Calculated properties

Calculations on a free-standing (011) film of 8 cation layers cut from polar orthorhombic (Pca21) Hf0.5Zr0.5O2 (polar axis c, Hf and Zr in alternate planes, with 1 × (Cl⁻ added on the positive face and H⁺ added on the negative face) per 37 Å² cell) with r2SCAN+rVV10 (remark: not checked against measurements) yield a mean bond length of Cl bound to 1 cation (at the polarization's positive face) of 2.36 Å, a mean Bader charge of Cl bound to 1 cation (at the polarization's positive face) of -0.64 e, a mean bond distance from O to its 2 nearest-neighbor cations at the surface the polarization points toward of 1.98 Å, a mean Bader partial charge on oxygen atoms bridging 2 cations at the face toward which the polarization points of -1.25 e, a mean bond distance from O to its 3 nearest-neighbor cations at the surface the polarization points toward of 2.10 Å and a mean Bader partial charge on oxygen atoms bridging 3 cations at the face toward which the polarization points of -1.29 e.